Calculated properties

[RPBE//rev-vdW-DF2] reaction Mo((CH3)3CN)2Cl2* + BH2* → Mo((CH3)3CN)2Cl* + BH2Cl* on Mo(110): activation energy relative to the separately adsorbed reactants = 1.29 eV
[rev-vdW-DF2] reaction of adsorbed N,N'-dimethylacetamidinate with adsorbed NH3 to give adsorbed N,N'-dimethylacetamidine and adsorbed NH2 on Ru(0001), HMe-amd: N,N'-dimethylacetamidine, Me-amd: N,N'-dimethylacetamidinate (remark: this method missed its lab check): activation energy relative to the separately adsorbed reactants = 0.74 eV
[optB88-vdW//rev-vdW-DF2] *CHCHCHCHCHCH + *O → *CHCHCHCHCHC + *OH on Rh(111) (remark: the same calculation in rev-vdW-DF2 missed its lab check): activation energy relative to the separately adsorbed reactants = 1.51 eV